DFT results

At the r2SCAN+U+rVV10 level, monoclinic KCuInCl6 (C2, no. 5) shows a convex hull distance ΔE_hull of 23 meV/atom and a density of 2.96 g/cm^3.
According to HSE06, Mn2RhS4 (P4122) has a calculated energy band gap of 1.03 eV.
According to r²SCAN, orthorhombic Mn2Pt5Si (Pbam, no. 55) has a calculated energy band gap of 0.00 eV.
At the r²SCAN level, orthorhombic DyNiGe2 (Immm, no. 71) shows an occupation n_5d per Dy atom of 2.3, a barycentre of the filled part of the Dy 5d band referenced to the Fermi energy of -3.09 eV, an occupation n_3d per Ni atom of 8.9, a barycentre of the filled part of the Ni 3d band referenced to the Fermi energy of -2.40 eV, an occupation n_4s per Ge atom of 1.4 and a barycentre of the filled part of the Ge 4s band referenced to the Fermi energy of -9.01 eV.
According to r²SCAN, hexagonal Ba2Mg12Pt7 (P-6, no. 174) has a density of electronic states at ε_F of 0.32 per eV per atom.
According to r2SCAN+rVV10, C11H18O3S2 (P21) has a density of states effective mass for electrons of 1.8 m_e, an effective conduction band density of states (300 K) of 5.8e+19 per cm³, a spacing of the two lowest CBs of 0.35 eV, a hole effective mass of 42 m_e, a density of states effective mass of holes of 21 m_e and a N_v at 300 K of 2.5e+21 per cm³.
According to r2SCAN+rVV10, monoclinic C17H17N3O (P21, no. 4) has a Bader volume averaged over C sites of 9.4 Å3, a Bader volume averaged over H sites of 6.8 Å3, a Bader volume averaged over O sites of 13.5 Å3 and a Bader volume averaged over N sites of 13.6 Å3.
According to r²SCAN, orthorhombic Ti2CoNi5 (Pbam, no. 55) has a local magnetic moment on Ti of -0.17 μ_B and a local magnetic moment on Co of 0.86 μ_B.
According to r²SCAN, orthorhombic RhRuO4 (Cmmm, no. 65) has a formation energy of -1.10 eV/atom.
At the r2SCAN+rVV10 level, CsRbPb2As2 (P3m1) shows an average volume per atom of 35.9 A^3/atom.
At the r²SCAN level, hexagonal La2ZnSi3 (P-6m2, no. 187) shows a nearest-neighbour Si–Si distance of 2.41 Å, a closest Zn–Si contact distance of 2.41 Å and a closest La–Si contact distance of 3.21 Å.
At the r2SCAN+rVV10 level, triclinic (H3O)ReO4 (P-1, no. 2) shows an energy separation ΔE to the next valence band of 0.00 eV.